Calculated properties

tetragonal F₂Fe₂OS₂Sr₂ [I4/mmm] by DFT-r2SCAN → number of electrons in occupied 2p states per F atom 5.8, centroid of the occupied F 2p PDOS (E_VBM = 0) -5.75 eV
CoPtRuO6 [P-31c] by r2SCAN+U → number of electrons in occupied 3d states per Co atom 7.1, occupied Co 3d band centre relative to EF -3.02 eV, number of electrons in occupied 5d states per Pt atom 7.4, occupied Pt 5d band centre relative to EF -4.43 eV, number of electrons in occupied 4d states per Ru atom 5.6, occupied Ru 4d band centre relative to EF -4.19 eV
monoclinic Au₆Ba₂PtZn [C2/m] by DFT-r2SCAN → number of electrons in occupied 5p states per Ba atom 6.0, occupied Ba 5p band centre relative to EF -14.04 eV, number of electrons in occupied 5d states per Pt atom 9.3, occupied Pt 5d band centre relative to EF -2.77 eV, number of electrons in occupied 5d states per Au atom 9.8, occupied Au 5d band centre relative to EF -4.68 eV
orthorhombic Bi₃LaTi [Pbcm] by r2SCAN+rVV10 → number of electrons in occupied 5d states per La atom 2.1, number of electrons in occupied 4f states per La atom 0.2, occupied La 4f band centre relative to EF -1.50 eV, number of electrons in occupied 3d states per Ti atom 2.9, occupied Ti 3d band centre relative to EF -1.50 eV, number of electrons in occupied 6s states per Bi atom 1.7
tetragonal CaIn₅Mg₄ [P4/mmm] by DFT-r2SCAN → number of electrons in occupied 5s states per In atom 1.5, occupied In 5s band centre relative to EF -5.35 eV, number of electrons in occupied 5p states per In atom 2.7, occupied In 5p band centre relative to EF -2.72 eV
trigonal H₆IrPbRb [P3m1] by DFT-r2SCAN → number of electrons in occupied 6p states per Pb atom 1.7, centroid of the occupied Pb 6p PDOS (E_VBM = 0) -2.88 eV, number of electrons in occupied 1s states per H atom 1.2, centroid of the occupied H 1s PDOS (E_VBM = 0) -3.19 eV
tetragonal GeMn₃Ni₁₂ [P4/mmm] by DFT-r2SCAN → number of electrons in occupied 3d states per Mn atom 5.7, occupied Mn 3d band centre relative to EF -2.59 eV, number of electrons in occupied 3d states per Ni atom 8.8, occupied Ni 3d band centre relative to EF -2.16 eV, number of electrons in occupied 4s states per Ge atom 1.5, occupied Ge 4s band centre relative to EF -9.90 eV
monoclinic Ta₃Te₄ [C2/m] by DFT-r2SCAN → number of electrons in occupied 5d states per Ta atom 4.2, occupied Ta 5d band centre relative to EF -2.48 eV, number of electrons in occupied 5s states per Te atom 1.7, occupied Te 5s band centre relative to EF -12.24 eV, number of electrons in occupied 5p states per Te atom 4.2, occupied Te 5p band centre relative to EF -3.99 eV
Rb2KAsF6 [Fm-3m] by DFT-r2SCAN → number of electrons in occupied 4p states per Rb atom 6.0, centroid of the occupied Rb 4p PDOS (E_VBM = 0) -10.03 eV, number of electrons in occupied 3p states per K atom 6.0, centroid of the occupied K 3p PDOS (E_VBM = 0) -11.69 eV, number of electrons in occupied 4s states per As atom 1.8, centroid of the occupied As 4s PDOS (E_VBM = 0) -7.13 eV
monoclinic PaS₃ [P2₁/m] by r2SCAN+rVV10 → number of electrons in occupied 6d states per Pa atom 2.7, number of electrons in occupied 5f states per Pa atom 1.6, centroid of the occupied Pa 5f PDOS (E_VBM = 0) -1.60 eV, number of electrons in occupied 3p states per S atom 4.2, centroid of the occupied S 3p PDOS (E_VBM = 0) -2.38 eV
Ti2Mo [I4/mmm] by DFT-r2SCAN → number of electrons in occupied 3d states per Ti atom 2.8, occupied Ti 3d band centre relative to EF -1.38 eV, number of electrons in occupied 4d states per Mo atom 5.6, occupied Mo 4d band centre relative to EF -1.77 eV
tetragonal GeNiTa [P4/nmm] by DFT-r2SCAN → number of electrons in occupied 5d states per Ta atom 4.1, occupied Ta 5d band centre relative to EF -2.76 eV, number of electrons in occupied 3d states per Ni atom 8.8, occupied Ni 3d band centre relative to EF -2.52 eV, number of electrons in occupied 4s states per Ge atom 1.3, occupied Ge 4s band centre relative to EF -10.27 eV
tetragonal PdRhSn₂Sr [P4/nmm] by DFT-r2SCAN → number of electrons in occupied 4d states per Rh atom 8.6, occupied Rh 4d band centre relative to EF -2.30 eV, number of electrons in occupied 4d states per Pd atom 9.4, occupied Pd 4d band centre relative to EF -3.21 eV, number of electrons in occupied 5s states per Sn atom 1.5, occupied Sn 5s band centre relative to EF -7.68 eV
Ag2RuBr4F2 [C2/m] by r2SCAN+rVV10 → number of electrons in occupied 4d states per Ag atom 9.9, centroid of the occupied Ag 4d PDOS (E_VBM = 0) -2.39 eV, number of electrons in occupied 4d states per Ru atom 6.2, centroid of the occupied Ru 4d PDOS (E_VBM = 0) -3.21 eV, number of electrons in occupied 4p states per Br atom 5.3, centroid of the occupied Br 4p PDOS (E_VBM = 0) -2.55 eV
tetragonal AgAuSn₂Sr [I-4m2] by DFT-r2SCAN → number of electrons in occupied 4d states per Ag atom 9.8, occupied Ag 4d band centre relative to EF -5.14 eV, number of electrons in occupied 5d states per Au atom 9.7, occupied Au 5d band centre relative to EF -4.80 eV, number of electrons in occupied 5s states per Sn atom 1.6, occupied Sn 5s band centre relative to EF -7.55 eV
RbBeInF6 [P21/m] by DFT-r2SCAN → number of electrons in occupied 4p states per Rb atom 5.9, centroid of the occupied Rb 4p PDOS (E_VBM = 0) -6.18 eV, number of electrons in occupied 5s states per In atom 0.4, centroid of the occupied In 5s PDOS (E_VBM = 0) -4.39 eV, number of electrons in occupied 5p states per In atom 0.6, centroid of the occupied In 5p PDOS (E_VBM = 0) -2.80 eV